First-principles data

Compound & Space group & Case & Functional & Calculated direct gap Eg,dir [eV] \\
\hline
RbCdBr3 & Pm-3m & - & DFT (LDA) & 1.121 \\
ScIn3O6 & R3 & - & PBE0 & 4.268 \\
SrZrO3 & R3m & - & DFT-HSE06 & 5.453 \\
K5NaSe3 & P-62m & constrained to the Rb5NaSe3 lattice & HSE06@PBE & 1.819 \\
SnGe7S2Se6 & Pm & -0.8% (001) biaxial strain & rev-vdW-DF2 & 0.773 \\
ordered Mg0.75Cd0.25F2 & Pm-3m & - & HSE06@PBE & 6.891 \\
GeSi5C6 & P3m1 & - & GLLB-SC & 4.263 \\
ordered AlP0.5As0.5 & R3m & -2.4% (0001) biaxial strain & DFT-PBEsol & 1.998 \\
In2PBr & P-6m2 & at 1 GPa & DFT-PBEsol & 0.278 \\
PbTiO3 & Amm2 & - & TASK & 3.418 \\
Ga2InP3 & P3m1 & -1.5% (0001) biaxial strain & GLLB-SC & 1.896 \\
GeS2O6 & P2_1/c & constrained to the GeSe2O6 lattice & HSE06@PBE & 4.059 \\